First-principles data

r²SCAN on r²SCAN+rVV10 geometries predicts that a surface Ru atom (bonded to 9 Ru, and to Mo of the adsorbate; level with the adsorbate-free surface's top heavy atom; one of 2 alike) beside the adsorbed product of the step MoO2Cl* → MoO2* + Cl* (earlier: MoO2Cl2 dissociates at its bond to Cl) on bare Ru(0001) slab (surface coverage 0.99 nm⁻²) (remark: the product may have lower forms) has a ground-state partial charge on Ru from Bader analysis of -0.20 e, a Ru Bader charge (core-hole state, incl. hole charge) of -0.48 e and a range of initial-state Ru 3d5/2 core-level shifts among like atoms (max − min) of 0.06 eV.

r²SCAN on r²SCAN+rVV10 geometries predicts that a surface Ru atom (bonded to H, 6 Al and 4 Ru; 0.1 Å above the adsorbate-free surface's top heavy atom; one of 2 alike) beside reacted BuSH (split into C4H9S (on Ru) and H (on Ru)) on clean RuAl(110) surface (surface coverage 1.00 nm⁻²) (remark: other products may be lower) has a ground-state partial charge on Ru from Bader analysis of -1.67 e and a Ru Bader charge (core-hole state, incl. hole charge) of -1.52 e.